Calculated properties

reaction Ti(N(CH3)2)Cl2* → TiCl2* + N(CH3)2* on Si/Ti-terminated C54-TiSi2(131) (axes a < b < c) by r2SCAN+rVV10//rev-vdW-DF2 (remark: this method puts whole depositions too far uphill) → reaction energy at infinite separation of the adsorbed species 0.33 eV
the reaction CHCHCH* → C2H2* + CH* on Si-terminated NiSi2(111) by optB88-vdW//rev-vdW-DF2 (remark: not checked against measurements) → reaction energy at infinite separation of the adsorbed species 1.11 eV